Computed values

| Compound | Case | Theory | Remark | Result |
|---|---|---|---|---|
| Si2N• center near the Si₃N₄/Si(001) interface | at a depth of 0.6 Å in the Si from interface 1 | HISS | one site in one model; one charge is only metastable; the same calculation in HSE06 failed its lab check | +1/0 CTL with respect to the VBM of Si -0.10 eV |
| a Si vacancy near the interface of Si4O5N2 on Si(001) | 0.6 Å into the Si from interface 2, at a site bonded to 2 O + 2 Si | HSE06 | one site in one model; one charge is only metastable; includes a wider rearrangement of the stack; the carrier is trapped on other atoms nearby; this method missed its lab check | +1/0 CTL with respect to the VBM of Si -0.50 eV; thermodynamic transition level (+1/0), energy below the conduction band minimum of Si 1.63 eV; +1/0 CTL referenced to the VBM of amorphous Si₄O₅N₂ 1.71 eV; thermodynamic transition level (+1/0), energy below the conduction band minimum of amorphous Si₄O₅N₂ 4.29 eV |
| P_Si point defect near the SiO₂/Si(001) interface | at a depth of 2.7 Å in the Si from interface 1 | TASK | one site in one model; includes a wider rearrangement of the stack; the same calculation in HSE06 missed its lab check | +1/0 CTL with respect to the VBM of Si 0.42 eV |
| a Si vacancy with added H near the interface of Si2N2O on Si(001) | 3.5 Å into the Si from interface 1 | TASK | one site in one model; a broken-symmetry spin state; the same calculation in HSE06 missed its lab check | 0/-1 CTL with respect to the VBM of Si 0.55 eV |
| P replacing one Si atom near the interface of the HfO₂/Si(001) stack after H addition | depth 8.5 Å in the Si, upper (001) face against HfO₂, interface 1 | HISS | one site in one model; a metastable level in HSE06; the passivant doesn't stay bonded at the defect; the same calculation in HSE06 missed its lab check | +2/+1 CTL with respect to the VBM of Si 0.58 eV; +1/0 CTL with respect to the VBM of Si 0.43 eV |
| interstitial H near the interface of HfSiO4 on Si(001) | 7.9 Å into the Si from interface 2, the lower (001) face of Si against HfSiO4, bonded to 2 Si at charge +1, bonded to 1 Si at charge -1 | r²SCAN | one site in one model; a metastable level in HSE06; the same calculation in HSE06 missed its lab check | +1/0 CTL with respect to the VBM of Si 0.53 eV; 0/-1 CTL with respect to the VBM of Si 0.58 eV |
| H interstitial near the interfaces of a Hf₀.₅Zr₀.₅O₂/SiO₂/Si(001) gate stack | 1.7 Å into a-SiO₂ from interface 2 (first SiO₂-Hf₀.₅Zr₀.₅O₂ interface), bonded to 1 O for q = +1, to 2 Hf for q = -1 | HSE06 | one site in one model; one charge is only metastable; its depth differs with its charge; this method missed its lab check | 0/-1 CTL with respect to the VBM of Si -1.73 eV; thermodynamic transition level (0/-1), energy below the conduction band minimum of Si 2.86 eV; 0/-1 CTL referenced to the VBM of amorphous SiO₂ 1.88 eV; thermodynamic transition level (0/-1), energy below the conduction band minimum of amorphous SiO₂ 5.60 eV; 0/-1 CTL referenced to the VBM of amorphous Hf₀.₅Zr₀.₅O₂ 1.37 eV; thermodynamic transition level (0/-1), energy below the conduction band minimum of amorphous Hf₀.₅Zr₀.₅O₂ 3.94 eV |
| near-interface V_O in an Al₂O₃/SiO₂/Si(001) heterostructure | 2.2 Å into a-SiO₂ from interface 3, where SiO₂ meets Al₂O₃ (second interface), neighbours: 1 Al, 1 Si | r²SCAN | one site in one model; one charge is only metastable; the same calculation in HSE06 missed its lab check | +1/0 CTL with respect to the VBM of Si -1.48 eV |